Simulation summary

| Crystal | System | Method | Remark | Solute segregation energy with respect to the most stable solute site in bulk Mo (negative for attraction) [eV] |
|---|---|---|---|---|
| C interstitial at the Σ27 boundary joining (1 -4 1) and (-11 -4 5) planes of two bcc Mo grains, asymmetric, misorientation 35.4° | site ranked 21 of 67 from the most stable by a learned potential, 0.79 solute atoms per nm² | RPBE | not checked against measurements | -1.42 |